Calculated properties

formula; symmetry; theory; result
YAuSnS3; Cmcm, no. 63; DFT (r2SCAN); bulk elastic modulus 48 GPa
Sr2MgAg3Zn4; P-4m2, no. 115; DFT (r2SCAN); "mean Bader effective charge Q_B of Sr 1.38 e; mean Bader effective charge Q_B of Mg 1.35 e; mean Bader effective charge Q_B of Ag -0.85 e; mean Bader effective charge Q_B of Zn -0.39 e"
La3Ge; Pnma, no. 62; DFT (r2SCAN); "magnetization 0.089 T; degree of spin polarisation at the Fermi energy 20 %"
RbTl2MnS4; I-42m, no. 121; r²SCAN+rVV10; DOS at the Fermi level (SOC included) 0.19 per eV per atom
C4H12Cl4FeN; Pma2, no. 28; r²SCAN+rVV10; calculated E_g 2.26 eV
Ba6AgIn; I4/mmm, no. 139; DFT (r2SCAN); "d ln μ/d ln V of the magnetic moment μ 0.44; bulk modulus −V(∂P/∂V) 13.1 GPa"
Na2PbGeBr6; R3, no. 146; r²SCAN+rVV10; formation energy -1.17 eV per atom
TiNb2Sb; Ama2, no. 40; DFT (r2SCAN); "average Bader volume per Ti atom 11.8 Å³; average Bader volume per Nb atom 18.0 Å³; average Bader volume per Sb atom 24.8 Å³"